DFT results

At the RPBE level, the AuMnTe₄(010) surface in P2₁/c, #14 (slab: large) shows an adsorption energy of atomic hydrogen at the GGA-RPBE level of 0.48 eV, an E_ads of CO (RPBE) of -0.72 eV and a DFT-RPBE adsorption energy of atomic hydrogen minus that of CO of 1.20 eV.
At the r²SCAN level, cesium strontium iodide in Cmcm, #63 shows a calculated density of 4.11 g/cm3, an energy relative to competing phases of -11 meV/atom and a crystal binding energy relative to isolated atoms of 3.16 eV/atom. Experimentally, CsSrI3 (Cmcm) has a density of 4.25 g/cm³ (single crystal, Eu-doped).